Calculated properties

Within r2SCAN+rVV10, polar orthorhombic Pca2₁ HfO2 with Gd on an Hf site paired with a vacant O site at the 180° domain wall on (010) (with the tetragonal pattern reversed and the polar layers in register, which is locally Pbca, charge +1, defect at (0, 0, 0) and (0.25, -0.25, 0.25) of the non-polar parent's cell, 3-fold O site, one defect per 53 Å² of wall) (remark: not checked against measurements; uncorrected for its images' field, which can attract the wall) is found to have a defect–wall interaction energy, with attraction counted as positive of 0.041 eV and a magnitude of ΔE between the domains on either side of the wall of 0.000 eV.